TaSi3C4 [P3m1, no. 156] by PET-OMAD-S (machine-learned potential) => elastic stiffness constant C44 57.15 GPa, ν_VRH 0.287, polycrystalline P-wave velocity 7.723 km/s, v_t (polycrystal) 4.221 km/s, θ_D from elastic constants 624.6 K
ordered Cd0.5Zn0.5S [P-4m2, no. 115] by PET-OMAD-S (machine-learned potential) => elastic stiffness constant C44 32.72 GPa, ν_VRH 0.342, polycrystalline P-wave velocity 4.652 km/s, v_t (polycrystal) 2.280 km/s, θ_D from elastic constants 272.8 K
fcc silver, P = 9 GPa by DFT-PBE => elastic stiffness constant C44 62.13 GPa, ν_VRH 0.371, polycrystalline P-wave velocity 4.221 km/s, v_t (polycrystal) 1.913 km/s, θ_D from elastic constants 252.5 K [experimental value: Ag (A1, Fm-3m) at ambient pressure: C44 = 46.1 GPa (single crystal, 298 K, adiabatic); Ag (Fm-3m) at ambient pressure: Poisson's ratio = 0.38 (298 K), longitudinal speed of sound = 3.6 km/s (isotropic), transverse speed of sound = 1600 m/s, or 1.6 km/s, Debye temperature = 215 K (representative value)]
TiZrHfN3 [I4mm, no. 107] by SevenNet-0 (machine-learned potential) => elastic stiffness constant C44 78.12 GPa, ν_VRH 0.329, polycrystalline P-wave velocity 7.006 km/s, v_t (polycrystal) 3.534 km/s, θ_D from elastic constants 525.6 K